Crystal	Symmetry	System	Theory	Result
MnPd2Pt	P4/mmm	-	HISS	DOS within ~0.2 eV of E_F 0.413 states/eV per atom; near-E_F spin polarization -53.90 %; largest single-site spin moment (m_max) 4.485 Bohr magnetons
CaLa2SiN	P4/mmm	-	DFT-r2SCAN	DOS within ~0.2 eV of E_F 0.420 states/eV per atom
AgCuIn2Bi2	F222	-	MS0	DOS within ~0.2 eV of E_F 0.360 states/eV per atom
MgYGaSn	Pmmm	-	DFT-r2SCAN	DOS within ~0.2 eV of E_F 0.387 states/eV per atom; Fermi-surface average of v_F 7.354 10⁵ m/s; isotropically averaged Drude plasma energy 5.853 eV; orientationally averaged ρλ figure of merit 13.55 10⁻¹⁶ Ω m²
PtSiP2	P-4m2	on the lattice of NiSiP2	r2SCAN-L	DOS within ~0.2 eV of E_F 0.280 states/eV per atom; Fermi-surface average of v_F 5.899 10⁵ m/s
Pt2S3Se3Ta	#156	uniaxial [1-100] strain of -2.4%, laterally clamped	rMS-RPBEl	DOS within ~0.2 eV of E_F 0.226 states/eV per atom
AgLa2Rh2	#10	under biaxial strain of +2.4% in the (001) plane	DFT-HSE06	DOS within ~0.2 eV of E_F 0.473 states/eV per atom
GaPd7	#225	-	SOGGA	DOS within ~0.2 eV of E_F 1.326 states/eV per atom